First-principles data

According to LDA, FeCuB2 (Imm2) has a volume of 8.7 Å³/atom.